Calculated properties

Nb3N (space group #62), dilute F impurity; r2SCAN; heat of solution of F on N's site: -1.61 eV; heat of solution of F on N's site at saturation: 2.63 eV; change of volume by one atom of F on N's site: 2.8 Å³